Simulation summary

Al3Ni5 (Cmmm)
functional: DFT-r2SCAN
interband ε2 (0.5 eV): 46
interband ε2 (0.75 eV): 59
interband ε2 (1 eV): 37
interband ε2 (1.25 eV): 37
interband ε2 (1.5 eV): 32
interband ε2 (2 eV): 18